monoclinic HfO2, arsenic dopant on an oxygen site (AsO), threefold-coordinated O site, charge state +5, As relaxed off-site into an interstitial–vacancy-like configuration | DFT-PBEsol | distance from As to O (the nearest O among the neighbors of As and of its starting site) 1.80 Å | stretching force constant between As and O (the nearest O among the neighbors of As and of its starting site) 15.4 eV/Å² | distance from As to O (the 2nd nearest O among the neighbors of As and of its starting site) 1.88 Å | stretching force constant between As and O (the 2nd nearest O among the neighbors of As and of its starting site) 9.3 eV/Å² | distance from As to O (the 3rd nearest O among the neighbors of As and of its starting site) 1.90 Å | stretching force constant between As and O (the 3rd nearest O among the neighbors of As and of its starting site) 7.4 eV/Å²